Computed values

In the lab, unstrained LaFeO3 (orthorhombic perovskite, Pnma) shows a saturation moment per atom of 0.0088 μB (single crystal, in a saturating field, weak ferromagnetic moment of canted antiferromagnet, bulk). Within r²SCAN-L, rhombohedral LaFeO₃ [No. 167] (-2% uniaxial strain along [0001]) is found to have a magnetic moment per atom of 0.79 μB/atom.
rhombohedral Sn₄Se₇S [No. 160] was studied in MACE-MPA-0 (machine-learned potential), where its bulk modulus B equals 34 GPa.
La2SeO5 [Aem2] was studied in DFT-r2SCAN, where its lowest zone-center optical phonon frequency (negative if imaginary) equals -47.95 1/cm, its direction-averaged optical dielectric constant equals 3.704 and its mean long-wavelength refractive index equals 1.925.
Within MACE-MPA-0+D3(BJ) (machine-learned potential), orthorhombic In₂AlBAs₄ [No. 38] (+2.25% biaxial strain in the (001) plane, other dimensions held) is found to have a lowest zone-center optical phonon frequency (negative if imaginary) of 53.74 1/cm.
rhombohedral KTaF₆ [No. 166] was studied in DFT-HSE06, where its electron effective mass equals 5.81 m_0.
Within PET-OMat-S (machine-learned potential), Ti2W2N3 [I4/mmm] is found to have a bulk modulus B of 304 GPa.
Within DFT-HSE06, MnTiF6 [Fm-3m] (+2% uniaxial strain along [111], other dimensions held) is found to have an average distance from each atom to its closest neighbor of 1.903 Å, a shortest bond length from Ti to its first coordination sphere of 1.870 Å and a longest Ti–neighbour distance in the first coordination sphere of 1.870 Å.
tetragonal Cs₄Na₄PoTe₃ [No. 107] was studied in DFT-PBEsol, where its hole eff. mass (directional harmonic avg.) equals 0.820 m_0, its Voigt–Reuss–Hill shear modulus equals 7.56 GPa, its Hill Young's modulus E_H equals 19.57 GPa, its max. Γ phonon freq. (computed cell) equals 176.9 1/cm, its energy relative to the composition-weighted average of CsNaPo and CsNaTe in their P4/nmm forms equals 1.151 meV/atom and its ν_VRH equals 0.294.
Within PET-OMat-S+D3(BJ) (machine-learned potential), rhombohedral GaSCl [No. 160] is found to have an isotropic average of the lattice thermal conductivity tensor at 300 K of 4.526 W/(m K), a lattice thermal conductivity perpendicular to the c axis at 300 K of 6.232 W/(m K), a c-axis component of the lattice thermal conductivity tensor at 300 K of 1.112 W/(m K) and an orientation-averaged phonon thermal conductivity at 300 K for isotopically pure material of 4.638 W/(m K).
Within DFT (LDA), trigonal SnGe₃C₂ [No. 156] (at 7.5 GPa) (remark: without LO-TO splitting) is found to have a highest phonon wavenumber at q = 0 (without LO–TO splitting) of 690 1/cm.
orthorhombic In₄AuSb₅ [No. 44] (on the lattice of In4GaSb5) was studied in HSE12s, where its electronic DOS in a window of about ±0.2 eV centered on the Fermi energy equals 0.460 states/eV per atom.
Within DFT (LDA), orthorhombic SiSn [No. 51] is found to have a calculated energy band gap of 0.00 eV.
monoclinic Ba₃SiSe₂S₂O [No. 8] was studied in DFT (LDA) (remark: doubtful), where its electron effective mass equals 0.70 m_0.
Measurements on In (A6, I4/mmm) find a density of 7.31 g/cm³ (298 K). hcp In was studied in DFT-PBEsol, where its cell parameter a equals 3.307 Å, its lattice parameter c equals 5.426 Å, its density ρ equals 7.420 g/cc, its average distance from each atom to its closest neighbor equals 3.307 Å and its mean separation ⟨d⟩ between indium and its 12 closest neighbors equals 3.312 Å.
Within DFT-HSE06, orthorhombic MgZnSiO₄ [No. 36] is found to have a density ρ of 4.892 g/cc, an average distance from each atom to its closest neighbor of 1.852 Å, a cell parameter a of 2.760 Å, a cell length b of 9.437 Å, a lattice parameter c of 9.476 Å and a mean separation ⟨d⟩ between magnesium and its 4 closest neighbors of 2.043 Å.
cubic CsRbKP [No. 216] was studied in DFT-r2SCAN, where its electron effective mass equals 0.20 m_0.
monoclinic CaZnSn [No. 12] was studied in DFT-r2SCAN, where its electronic DOS in a window of about ±0.2 eV centered on the Fermi energy equals 0.317 states/eV per atom, its polarization-averaged intraband plasma energy equals 3.267 eV and its directionally averaged resistivity–mean free path product equals 26.71 10⁻¹⁶ Ω m².
tetragonal CsCuC₂ [No. 123] was studied in RPA@r²SCAN, where its ΔH_f equals 0.18 eV per atom.
tetragonal Ir₃CuAl₄ [No. 123] was studied in PET-OMAD-S (machine-learned potential), where its ΔH_f equals -0.75 eV per atom.
Within EAM (force field), tetragonal TiPt₂Cu [No. 139] is found to have a bulk modulus B of 207 GPa.
monoclinic BeMg₃TeS₃ [No. 8] was studied in DFT-r2SCAN, where its ΔH_f equals -1.26 eV per atom.
rhombohedral LaAlO₃ (-1.5% biaxial strain in the (0001) plane) was studied in r²SCAN+D3(BJ)-ATM (remark: without LO-TO splitting), where its highest phonon wavenumber at q = 0 (without LO–TO splitting) equals 806 1/cm.
Within r²SCAN+D3(BJ), tetragonal Zn₄In₃HgAl₄ [No. 107] is found to have a volume of 18.4 Å³/atom.
orthorhombic Hf₂VN₃ [No. 71] was studied in DFT (LDA), where its magnetic moment per atom equals 0.00 μB/atom.